Computed values

With DFT-LDA, we obtain for InGa5Te3Se3 (space group Cm, no. 8) (biaxial ε∥ = -0.5%, (001) plane) a calculated band gap Eg of 0.82 eV.

Calculations on the barium iron cobalt phosphide BaFeCoP2 (space group C2, no. 5) with HSE06 hybrid DFT yield a calculated band gap Eg of 0.00 eV.